Calculated properties

Nb6PtAl (Pm-3), Sn substituting for Al, 1 in 4 / DFT (r2SCAN) / energy of substitution: 0.39 eV
CaPtSiGe₂ (I4mm, no. 107), (100) surface plane, thickness t = 8.7 Å / DFT-LDA (remark: doubtful) / N(E) within ~0.2 eV of EF: 0.380 states/eV per atom
Ca₂Al₃Ga₅ (C222, no. 21) / hybrid DFT (HSE06) / calculated energy band gap: 0.00 eV
MgSc₃Au₂ (P4/mmm, no. 123) / DFT (PBEsol) / volume per atom: 20.0 Å³/atom
TiTcPtAl (F-43m) / WC / calculated ε(lowest unoccupied) − ε(highest occupied): 0.064 eV
Ta5W6Mo (Immm), (001) surface, 6.8 Å film / DFT-LDA / calculated energy band gap: 0.00 eV
Cd₁₁RuTe₁₂ (C2, no. 5) / WC / calculated ε(lowest unoccupied) − ε(highest occupied): 0.000 eV
HfW₃N₂ (P4mm, no. 99) / PET-OMat-S (machine-learned potential) / formation energy: -0.57 eV atom⁻¹
MgLa₂ (Cmcm, no. 63) / SCAN+rVV10 (remark: doubtful: it includes the strain energy of another functional's geometry) / formation energy: -0.08 eV atom⁻¹
Sr₃In₂As₄ (C2/m, no. 12) / hybrid DFT (HSE06) / calculated Eg^dir: 0.978 eV
Rb₃LaCl₆ (R3̄, no. 148), Hf incorporated on the La sublattice, on 1 of 4 sublattice sites / hybrid DFT (HSE06) / calculated widest DOS gap near the Fermi level EF: 4.728 eV / calculated ε(lowest unoccupied) − ε(highest occupied): 1.675 eV / total spin magnetic moment of the cell: 1 μB / highest spin magnetic moment among all atomic sites: 0.573 μB
CdInAsS (R3m, no. 160) / DFT (r2SCAN) / electron band mass: 0.06 m_e
Zr₈NO₂ (P3̄m1, no. 164), (101̄0) surface plane, thickness t = 11.7 Å / DFT (r2SCAN) / N(E) within ~0.2 eV of EF: 0.871 states/eV per atom
In₈PAs₆Sb (Fmm2, no. 42) / LMBJ / calculated widest DOS gap near the Fermi level EF: 0.525 eV / calculated ε(lowest unoccupied) − ε(highest occupied): 0.525 eV
Ga₆Se₅S (P3m1, no. 156), neutral Se monovacancy (site 2 of 5), supercell of 36 atoms / PBE0 / calculated widest DOS gap near the Fermi level EF: 1.488 eV / calculated ε(lowest unoccupied) − ε(highest occupied): 1.488 eV
Cu₂ZnSnS₄ (I4̄2m, no. 121), Mo incorporated on the Zn sublattice, on 1 of 5 sublattice sites / DFT-LDA (remark: doubtful: it includes the strain energy of another functional's geometry) / energy of substitution: 1.88 eV